Computed values

Q: What does r2SCAN+rVV10 give for the reaction Mg(C5H5)2(g) + H* → MgC5H5* + C5H6(g) (exchange with a surface group; the molecule's C atom bonds to the surface group's H atom, and the rest of the molecule stays on the surface) at a surface N atom on H-covered Al0.25Ga0.75N(000-1) (H on three top atoms in four, 1.04 nm² cell) (remark: not checked against measurements; crowded by its periodic images; includes a rearrangement after desorption; one random arrangement of the alloy)?
A: The overall energy barrier including desorption (largest rise from any state to a later one) is 1.44 eV.

Task: estimate the scalar-relativistic r2SCAN result for the potassium–vanadium neutral-atom pair in isolation (interaction energy as a fraction of the bare internuclear repulsion, lowest state identified) (remark: not checked against measurements; r2SCAN's free V atom has a configuration that isn't the lowest in CCSD(T)).
Answer: screening function χ at an internuclear separation of 2.4 Å 4.86e-05 and screening function χ at an internuclear separation of 2.6 Å -9.88e-05

Q: What does optB88-vdW//r2SCAN+rVV10 give for the reaction Hf(NEtMe)4 → C12H31HfN4* + H* (by C-H scission; Hf(NEtMe)4 = tetrakis(ethylmethylamido)hafnium) at a full inhibitor layer of butanethiol (bound by BuSH → C4H9S* + ½ H2; 6.1 per nm²), less one molecule per cell, on clean (111) surface of copper (1.48 nm² supercell) (remark: not checked against measurements; an unconfirmed saddle)?
A: The TS energy relative to separated reactants is 1.29 eV, the energy barrier with respect to the adsorbed state is 2.23 eV and the shift of the transition-state energy by the inhibitor, inhibited less uninhibited surface, each at its best site is 2.22 eV.

Task: estimate the HSE06 on r2SCAN geometries result for an O atom (neighbours Zn at 1.90 Å (which has 4 O), In at 2.09 Å (5 O), In at 2.10 Å (6 O); 2.92 Å from the defect) at an O vacancy (charge +1; the missing O was bonded to 2 In and 1 Zn; nearest metals In at 2.1 Å, In at 2.1 Å, Zn at 2.7 Å, Zn at 3.6 Å and Zn at 3.7 Å) in low-density a-InGaZnO4 model with ρ = 5.53 g·cm⁻³ (remark: a learned potential made the glass; it may ionize in a larger cell; this form is never the stable one in HSE06).
Answer: integrated s spin density within the atom's PAW sphere 0.007 electrons and np↑ − np↓ within the atomic PAW sphere 0.033 electrons